Calculated properties

When orthorhombic germanium(II) sulfide is calculated with optB86b-vdW, the energy cost of exfoliation per unit area (ΔE_exf) is 36.2 meV Å⁻².

We ran r²SCAN+rVV10 on tetragonal Ca8P5Se (No. 82) and found that its net spin moment is 0.00 μ_B/atom.

When orthorhombic SiSe (silicon monoselenide) (No. 36) is calculated with r²SCAN+rVV10, the net spin moment is 0.00 μ_B/atom.

When MgNi4O8 (R-3m) is calculated with r²SCAN+U, the ΔHf is -1.19 eV/atom.

When a triclinic NbSe2Br2(214) slab (No. 2) is calculated with r²SCAN+rVV10, the γ_surf is 0.24 J/m².

We ran r²SCAN+rVV10 on monoclinic BiScO4 (No. 13) and found that its calculated E_gap is 1.56 eV.

We ran G0W0 from r²SCAN on CdSiN2 (Pna21) and found that its calculated Eg (G0W0) is 3.09 eV.

When monoclinic silver antimony disulfide (No. 15) is calculated with r²SCAN+rVV10, the net spin moment is 0.00 μ_B/atom.